We ran r2SCAN on Ti2Fe4Zn (space group P6/mmm) and found that its E_f is -0.07 eV atom⁻¹.

We ran r²SCAN+U on KCoO2 (space group I-4) and found that its maximum atomic magnetic moment μ_max is 2.75 Bohr magnetons, its net magnetization is 0.00 T and its energetic preference for ferromagnetism over the lowest-lying alternative ordering is -250 meV per magnetic atom.

When Na2RuNbO6 (space group P2_1/c) is calculated with r2SCAN, the mean atomic volume is 11.3 Å³/atom.

We ran HSE06 on YTeI (space group Pmmn) and found that its calculated E_g (direct) is 2.13 eV and its calculated band gap with SOC is 1.86 eV.

When CoTaO4 (space group I4_1md) is calculated with r2SCAN, the E_f is -2.29 eV atom⁻¹.

When Li2ThMn4Ge4 (space group I4/mmm) is calculated with r2SCAN, the maximum atomic magnetic moment μ_max is 3.62 Bohr magnetons, the net magnetization is 0.00 T, the absolute value of the spin polarization at E_F is 0.0 % and the energetic preference for ferromagnetism over the lowest-lying alternative ordering is -126 meV per magnetic atom.

We ran r2SCAN on Sr3Co2O6 (space group Immm) and found that its density is 5.35 g cm⁻³, its decomposition energy (negative if stable) is 26 meV/atom and its E_coh per atom is 5.16 eV atom⁻¹.

We ran r2SCAN on Li9Ag3Bi4 (space group P-43m) and found that its E_f is -0.45 eV atom⁻¹.

When RbCuCoS2 (space group I-4m2) is calculated with r2SCAN, the magnetic moment is 0.00 μB/atom.

When ZnZrN2 (space group Pna2_1) is calculated with r2SCAN, the mean atomic volume is 13.6 Å³/atom.

When CePtSi3 (space group I4mm) is calculated with r2SCAN, the density is 7.77 g cm⁻³, the decomposition energy (negative if stable) is 9 meV/atom, the E_coh per atom is 5.58 eV atom⁻¹ and the electronic density of states at the Fermi level N(E_F) is 0.41 per eV per atom.

When LaNb3O6 (space group Immm) is calculated with r²SCAN+D4, the magnetic moment is 0.10 μB/atom.

When Zr5Ta3N4 (space group P4/mmm) is calculated with r2SCAN, the E_f is -1.30 eV atom⁻¹.

When InIrS (space group Pmn21) is calculated with r2SCAN, the E_f is -0.36 eV atom⁻¹.

When CoScN2 (space group R-3m) is calculated with HSE06, the calculated bandgap energy is 1.70 eV.

When La2MnAs2Te (space group Pmmn) is calculated with r2SCAN, the maximum atomic magnetic moment μ_max is 4.07 Bohr magnetons, the net magnetization is 0.00 T, the absolute value of the spin polarization at E_F is 0.0 % and the energetic preference for ferromagnetism over the lowest-lying alternative ordering is -326 meV per magnetic atom.

We ran HSE06 on Pb7S2Br10 (space group Pm) and found that its calculated E_g (direct) is 2.90 eV. When Pb7S2Br10 (Th7S13 type, P63/m) is measured, the optical gap is 2.0 eV (approximate value, reflection spectra).

When NbAl4 (space group I4/m) is calculated with r2SCAN, the density is 4.16 g cm⁻³, the decomposition energy (negative if stable) is 127 meV/atom, the E_coh per atom is 4.42 eV atom⁻¹ and the electronic density of states at the Fermi level N(E_F) is 0.55 per eV per atom.

When TlBCl4 (space group P-1) (compare: structure) is calculated with PBEsol, the V_PBEsol is 28.85 Å³/atom and the E_form at the PBEsol level is -0.966 eV atom⁻¹.

We ran r2SCAN on CaMn2O4 (space group Fdd2) and found that its calculated E_g (direct) is 2.04 eV.

When YbBiO4 (space group P2/c) is calculated with r2SCAN (remark: the magnetic order is undecided), the maximum atomic magnetic moment μ_max is 0.94 Bohr magnetons, the net magnetization is 0.15 T and the energetic preference for ferromagnetism over the lowest-lying alternative ordering is -3 meV per magnetic atom.

We ran r2SCAN on Cs4Pu3O12 (space group C2/m) and found that its density is 6.22 g cm⁻³ and its E_coh per atom is 4.84 eV atom⁻¹.

When Cs2PtTe (space group P-3m1) is calculated with r²SCAN+rVV10, the mean atomic volume is 41.1 Å³/atom.

We ran PBE on SiC (space group Aem2) and found that its magnetic moment is 0.00 μB/atom.